First-principles data

* GaAl4Sb5 (I-4m2): mBJ CBM effective mass 0.19 m_0
* KGaSe2 (I4/mcm): MS-PBEl direction-averaged hole mass m_h (harmonic mean) 0.827 m_0
* LaNaSeTe (R3̄m): DFT-PBEsol volume 31.1 Å³ per atom
* HfPtSSe₃ (P3m1): rVV10 incompressibility 40 GPa
* Cu3InGa2Te6 (Cm): DFT (r2SCAN) incompressibility 50 GPa
* Au₂CuSbSe₄ (I4̄2m): hybrid DFT (HSE06) DOS near E_F (about ±0.2 eV) 0.042 states/eV per atom
* Al₄CS₂O₂ (Cmc2₁): MACE-MPA-0+D3(BJ) (machine-learned potential) E_f -1.54 eV per atom
* Hf2PSe2 (R-3m): BEEF-vdW incompressibility 31 GPa
* Hf2Au3 (P4/nmm): hybrid DFT (HSE06) volume 18.8 Å³ per atom
* SrAu₂Sn₂ (P2₁/m): TPSS (remark: doubtful: it includes the strain energy of another functional's geometry) E_f -0.56 eV per atom
* hexagonal InGaO₃ (P6₃/mmc), +0.75% [0001]/[112̄0] shear strain: SCAN+rVV10 computed E_g 2.13 eV; vs expt.: unstrained InGaO3 (β-Ga2O3 type, C2/m): band gap = 3.3 eV (approximate)
* MgCu₄P₂ (P4₂/mnm), -2.4% isotropic strain within the (001) plane: DFT-PBEsol volume 13.0 Å³ per atom